Calculated properties

## pyrochlore Pb₄Ru₄O₁₃, element: O
r²SCAN results
calculated band gap once filled with O: 0.00 eV